DFT results

Cu2GeSe2Te2Zn (Fmm2) by HSE (remark: doubtful) → calculated energy gap 0.25 eV
Na2SSnTe2 (P3m1) by r2SCAN+SOC → calculated energy gap 0.00 eV
tantalum niobium hafnium carbide (Ta2Nb3HfC6) (P3m1) by GGA-PBEsol → formation energy -0.72 eV/atom
ordered Sn0.75Ge0.25O2 (R-3) by HSE → calculated energy gap 2.72 eV
Ge2O6ScTa (Amm2) by GGA-PBEsol (remark: without LO-TO splitting) → maximum zone-center phonon frequency (no LO-TO splitting) 751 cm-1
ZnTe (R3m) by r2SCAN+D3(BJ)-ATM → calculated direct gap Eg,dir 1.812 eV; vs measured: ZnTe (F-43m): band gap = 2.26 eV (298 K)
barium titanium tin oxide (Ba2TiSnO6) (Fm-3m) by LDA → V/N 12.9 A^3/atom
Ca2F2S (P-3m1) by LDA → calculated energy gap 3.29 eV